NbW3Ge2Si6 (space group #8); DFT (PBE); density of states within about 0.4 eV of the Fermi level: 0.244 states/eV per atom
Ru2CoIrSi8 (space group #160), at p = 3 GPa; DFT (PBE); density of states within about 0.4 eV of the Fermi level: 0.402 states/eV per atom
VPt3Se8 (space group #164), +2% axial strain in the [1-100] direction; optB86b-vdW; density of states within about 0.4 eV of the Fermi level: 0.392 states/eV per atom; spin polarisation near the Fermi level: 41.52 %; largest spin moment on one atom: 1.626 μB
NaMo3O9 (space group #191); r2SCAN meta-GGA; density of states within about 0.4 eV of the Fermi level: 0.144 states/eV per atom
LiPdGaF6 (space group #163), +2% isotropic strain within the (0001) plane; DFT (PBEsol); density of states within about 0.4 eV of the Fermi level: 0.556 states/eV per atom; energy relative to the unstrained cell: 2.521 meV/atom; mean in-plane stress, positive in tension: 2.081 GPa
ZrMn2 (space group #194), cell parameters taken from TiMn2; RPBE; density of states within about 0.4 eV of the Fermi level: 1.294 states/eV per atom
copper cobalt tin selenide (Cu2CoSnSe4) (space group #42), +3% axial strain along [001] at fixed cross-section; DFT-LDA; density of states within about 0.4 eV of the Fermi level: 0.555 states/eV per atom; largest spin moment on one atom: 1.792 μB
InAu3O2 (space group #51), +0.75% axial strain in the [001] direction; rev-vdW-DF2; density of states within about 0.4 eV of the Fermi level: 0.193 states/eV per atom
HfSi5C3Ge3 (space group #6); r2SCAN meta-GGA; density of states within about 0.4 eV of the Fermi level: 0.265 states/eV per atom
Ru2CoNiSi8 (space group #8), -1% axial strain in the [010] direction; DFT (PBE); density of states within about 0.4 eV of the Fermi level: 0.293 states/eV per atom
TaCrN2 (space group #174); DFT (PBEsol); density of states within about 0.4 eV of the Fermi level: 0.426 states/eV per atom; spin polarisation near the Fermi level: 61.72 %; largest spin moment on one atom: 1.650 μB
TiMoSe4 (space group #51), at p = 1 GPa; DFT-LDA; density of states within about 0.4 eV of the Fermi level: 0.616 states/eV per atom